compound  case  functional  remark  result
Se-doped puckered SnSe monolayer, Se on the Sn sublattice, free-standing  -  rev-vdW-DF2  a shallow level, mostly set by the cell's size; depends on the cell's size; the same atoms are lower as another defect; one charge is never the lowest in HSE06 (negative U); an unsure charge correction; such values missed their lab check  (−1/−2) level relative to the valence band maximum 0.51 eV; (−1/−2) level's depth below the conduction band minimum 0.50 eV; defect level ε(-1/-2) with respect to the vacuum level -4.02 eV
a shorted capacitor of polar (Pca21) Hf0.5Zr0.5O2 (001) between Mo(110) electrodes  8 cation planes thick, ordered alloy, bcc Mo strained to fit the film, abrupt single-domain model, polarization counted from cubic fluorite, with 1/2 O added for each outermost cation at its top interface, polarized toward the top interface  TASK on r²SCAN+rVV10 geometries  not checked against measurements  shift in the top-electrode electron injection barrier, referenced to the stoichiometric interface 0.09 eV